Simulation summary

We ran transition-state theory on r2SCAN+rVV10 on the reaction HfCp(NMe2)3 → Hf(C5H5)(NMe2)2* + NMe2* (HfCp(NMe2)3 = (cyclopentadienyl)tris(dimethylamido)hafnium) at a full inhibitor layer of diethyl sulfide (bound by Et2S → C2H5S* + C2H5*; 2.5 per nm²) on pristine Ru(0001) (1.57 nm² surface unit cell, gas-phase pressure of 10 Pa) (remark: not checked against measurements; from a constrained structure, not a true saddle; the inhibitors move aside, over an unknown barrier; the product can fall back, so it assumes a further step that takes 1 s; with estimated vibrations) and found that its log10 of the net turnover frequency in s⁻¹ at 150 °C, neglecting competing reactions is -35.2, its log10 of the net turnover frequency in s⁻¹ at 250 °C, neglecting competing reactions is -32.4 and its log10 of the net turnover frequency in s⁻¹ at 350 °C, neglecting competing reactions is -30.5.
When the gas-phase reaction VO(NMe2)3 → V(O)H(NMe2)2 + MeN=CH2 is calculated with PBE0-D3(BJ), the absolute wavenumber of the transition state's imaginary normal mode is 152 cm-1, the d(C-H) of the breaking bond in the transition state is 1.925 Å, the d(V-N) of the breaking bond in the transition state is 2.449 Å and the V-H distance of the forming bond at the TS is 1.664 Å.